First-principles data

Formula; System; Method; Remark; Isotropic ⁶⁷Zn hyperfine coupling [MHz]; Principal ⁶⁷Zn hyperfine value (smallest in size) [MHz]; Principal ⁶⁷Zn hyperfine value (middle in size) [MHz]; Principal ⁶⁷Zn hyperfine value (largest in size) [MHz]
amorphous InGaZnO₄ cooled from the melt at 270 K/ps; "Zn atom (neighbours O at 1.94, 2.07 and 2.08 Å; nearest metal In at 2.82 Å; 1.66 Å from the defect) with the most spin in its sphere at an O vacancy holding one H (charge 0; as H on metal; the missing O was bonded to 1 In, 1 Ga and 1 Zn; nearest metals Zn at 1.7 Å, In at 2.1 Å, Ga at 2.5 Å, Zn at 3.2 Å and Zn at 3.5 Å)"; r²SCAN; "not checked against measurements; a learned potential made the glass; the isotropic part lacks core polarization; this form is never the stable one in HSE06"; 401; 390; 392; 421